Calculated properties

We ran r²SCAN on a Hf4CoAg(110) slab [P4/mmm, No. 123] (film thickness 4.5 Å) and found that its total magnetic moment per atom is 0.25 μB per atom.